Computed values

We ran r2SCAN meta-GGA on BaPdIn₃ (Cmcm) and found that its bulk modulus K is 52 GPa.